First-principles data

bare Cu(111) slab, reaction RuO4 → RuO3* + O* at a full inhibitor layer of butanethiol (bound by BuSH → C4H9S* + ½ H2; 6.1 per nm²), 1.48 nm² surface unit cell, gas-phase pressure of 10 Pa / transition-state theory on r2SCAN+rVV10 (remark: not checked against measurements; from a constrained structure, not a true saddle; includes a rearrangement of the surface; the adsorbed precursor is ionized, so this holds only at about one per cell; the inhibitors move aside, over an unknown barrier; the top may be a constrained point on the way into the layer; with estimated vibrations) / Arrhenius activation energy of the reaction from the adsorbed state (250 °C): 1.15 eV / log10 of the prefactor of the reaction from the adsorbed state in s⁻¹ (250 °C): 12.6 / log10 of the rate constant of the reaction from the adsorbed state in s⁻¹ (250 °C): 1.5